Calculated properties

When CoCl2 + N2H4 → Co(NH2)2Cl2 (gas phase, oxidative addition) is calculated with ωB97X-D3(BJ) (remark: a ground state's spin is unsure), the entropy of reaction at 298 K and 1 bar is -118.8 J/(mol K) and the zero-point vibrational energy contribution to the heat of reaction is -14.1 kJ mol⁻¹.

We ran ωB97X-D3(BJ) on ReCl5 + SiH(CH3)3 → ReHCl4 + SiCl(CH3)3 (gas-phase ligand exchange) and found that its entropy of reaction at 298 K and 1 bar is 17.5 J/(mol K) and its zero-point vibrational energy contribution to the heat of reaction is 0.0 kJ mol⁻¹.

When the gas-phase reaction MoO2(acac)2 + SiH3NHSiH3 → MoO2(N(SiH3)2)(acac) + Hacac (second reactant: a molecular model of an imide bridge; surface modeled: silicon nitride; Hacac: acetylacetone (enol), acac: acetylacetonate) is calculated with ωB97X-D3(BJ), the entropy of reaction at 298 K and 1 bar is 11.9 J/(mol K) and the zero-point vibrational energy contribution to the heat of reaction is 3.2 kJ mol⁻¹.

When the gas-phase oxidative addition IrCl3 + N2H4 → Ir(NH2)2Cl3 is calculated with ωB97X-D3(BJ), the entropy of reaction at 298 K and 1 bar is -201.2 J/(mol K) and the zero-point vibrational energy contribution to the heat of reaction is 5.0 kJ mol⁻¹.

We ran ωB97X-D3(BJ) on the gas-phase ligand exchange Al(CH3)2Cl + Al(N(CH3)2)3 → Al(N(CH3)2)(CH3)Cl + Al(N(CH3)2)2(CH3) and found that its entropy of reaction at 298 K and 1 bar is 11.7 J/(mol K) and its zero-point vibrational energy contribution to the heat of reaction is 2.1 kJ mol⁻¹.

We ran ωB97X-D3(BJ) on the gas-phase silylation reaction CoCl2 + SiHCl3 → Co(SiCl3)Cl + HCl (remark: a ground state's spin is unsure) and found that its entropy of reaction at 298 K and 1 bar is 2.6 J/(mol K) and its zero-point vibrational energy contribution to the heat of reaction is -6.9 kJ mol⁻¹.

We ran ωB97X-D3(BJ) on the abstraction SnCl2(g) + CH3(g) → SnCl(g) + CH3Cl(g) and found that its entropy of reaction at 298 K and 1 bar is -12.6 J/(mol K) and its zero-point vibrational energy contribution to the heat of reaction is 19.0 kJ mol⁻¹.

We ran ωB97X-D3(BJ) on the gas-phase silylation Ti(CH3)2Cp2 + Si2H6 → Ti(SiH3)(CH3)Cp2 + SiH3CH3 and found that its entropy of reaction at 298 K and 1 bar is -4.8 J/(mol K) and its zero-point vibrational energy contribution to the heat of reaction is 4.4 kJ mol⁻¹.

We ran ωB97X-D3(BJ) on PtH3F3 + SiH4 → PtH4F2 + SiH3F (gas-phase ligand exchange) (remark: a species has a lower, rearranged form; a species is a high-lying triplet, not what would really form) and found that its entropy of reaction at 298 K and 1 bar is 17.9 J/(mol K) and its zero-point vibrational energy contribution to the heat of reaction is -3.9 kJ mol⁻¹.

When the gas-phase reaction of SnCl4 with HN(CH3)2 to form Sn(N(CH3)2)Cl3 by proton transfer and HCl elimination is calculated with ωB97X-D3(BJ), the entropy of reaction at 298 K and 1 bar is -5.8 J/(mol K) and the zero-point vibrational energy contribution to the heat of reaction is -13.0 kJ mol⁻¹.

When the gas-phase ligand exchange Sn(CH3)4 + Si(CH3)3(N(CH3)2) → Sn(N(CH3)2)(CH3)3 + Si(CH3)4 is calculated with ωB97X-D3(BJ), the entropy of reaction at 298 K and 1 bar is -5.9 J/(mol K) and the zero-point vibrational energy contribution to the heat of reaction is -0.9 kJ mol⁻¹.

When the gas-phase reaction of WBr5 with HN(CH3)2 to form W(N(CH3)2)Br4 by proton transfer and HBr elimination is calculated with ωB97X-D3(BJ), the entropy of reaction at 298 K and 1 bar is -15.4 J/(mol K) and the zero-point vibrational energy contribution to the heat of reaction is -12.9 kJ mol⁻¹.